DFT results

With r2SCAN+rVV10, we obtain for the etch step (*Si)(*SiH)2SiH + F2(g) → (*Si)(*SiH)SiHF + *SiHF (F2 breaking the Si-Si chain bond) on Si(110):H (1 H per top Si) (periodic slab with a lateral area of 1.25 nm²) (remark: the molecule's second half may instead land elsewhere or escape) a vibrational zero-point correction to the product energy with respect to the infinitely separated reactants of 0.10 eV. Calculations on the etch step (*Ge)(*GeF)(*Si)SiF + F2(g) → (*GeF)(*Si)SiF2 + *GeF (F2 breaking the Si-Ge back bond) on Si0.5Ge0.5(100)-(2×1):F (one F per dimer atom) (initial d(Si–F) = 1.59 Å, d(Si–Si) = 2.35 Å, d(Si–Ge) = 2.39 and 2.47 Å at the reacting Si, 2.39 Å bond cleaved, 1.22 nm² supercell) with r2SCAN+rVV10 (remark: one random arrangement of the alloy) yield a vibrational zero-point correction to the product energy with respect to the infinitely separated reactants of 0.06 eV. With r2SCAN+rVV10, we obtain for the reaction Br* + H* → HBr(g) (recombinative desorption) at the two atoms of one dimer (C-Br and C-H) on otherwise H-covered diamond(001)-2×1 (1.01 nm² slab cell) (remark: the surface rearranged as it relaxed) a ZPE(separated products) − ZPE(initial state) of -0.19 eV. With r2SCAN+rVV10, we obtain for the reaction NMe2* → MeN=CH2* + H* (ligand's decomposition on a metal; following HNMe2 → NMe2* + H) on clean Ta(110) (1.23 nm² slab cell) (remark: other bonds change too; the starting surface has a lower form) a difference in zero-point energy between products and reactants (products minus reactants) of -0.21 eV.